Calculated properties

Within PET-OMAD-S+D3(BJ) (machine-learned potential), trigonal K2Sn2AsSb [P3m1, #156] (+2% [1-100] uniaxial strain) is found to have an energy relative to the unstrained cell of 1.405 meV/atom and a uniaxial stress, positive in tension of 0.734 GPa.